| crystal | space group | system | theory | remark | result |
|---|---|---|---|---|---|
| wurtzite gallium nitride | P63mc | complex of arsenic at the nitrogen position and cadmium at the gallium position, charge 0, spin 1/2, about Cs symmetry, nucleus: Ga with 3 N at 1.92 to 1.94 Å and 1 As at 2.28 Å, 2.28 Å from the atom with the most spin | DD-PBE0 on HSE06 geometries | - | ⁶⁹Ga quadrupole coupling constant 17.2 MHz; Voronoi spin population of the atom 0.009 electrons |
| β-Ga2O3 | C2/m | Ti on Ga's site next to interstitial H, charge +1, spin 1/2, on the Ga site with 6 O at a mean 2.00 Å, about C1 symmetry, nucleus: Ga with 4 O at 1.83 to 1.86 Å, 3.33 Å from the atom with the most spin | r2SCAN on HSE06 geometries | the sign means little, as η is near 1 | ⁶⁹Ga quadrupole coupling constant -14.4 MHz |